Calculated properties

Crystal	System	Method	Remark	Result
monoclinic ZrO$_2$(-111), hydroxylated (4.5 bridging OH per nm²)	HfCl4 adsorbed on a full inhibitor layer of bis(dimethylamino)dimethylsilane (bound by SiMe2(NMe2)2 + H* → SiC4H12N* + C2H7N; 2.3 per nm²), less one molecule per cell,, surface cell area 1.33 nm²	r²SCAN+rVV10	-	shortest distance from the molecule's Cl to the surface's Zr 2.70 angstrom; shortest distance from the molecule's Hf to the surface's O 1.98 angstrom; vertical distance of the precursor's Hf above the undisturbed layer's highest heavy atom -1.8 angstrom; net Bader charge on the adsorbed molecule -0.21 e
gas-phase reaction SbCl3(C2H4) → SbCl3 + C2H4	-	PBE0-D3(BJ)	a ligand is only loosely held	d$_{min}$(Sb-C) to the leaving ligand in the reactant 3.381 angstrom; maximum Sb–C bond distance to the dissociating ligand in the undissociated reactant 3.434 angstrom; total Wiberg-Mayer bond order to the leaving ligand 0.06; q$_{Bader}$(LG), reactant (LG = leaving group) 0.03 e; vertical electronic dissociation energy (unrelaxed fragments) 23 kJ/mol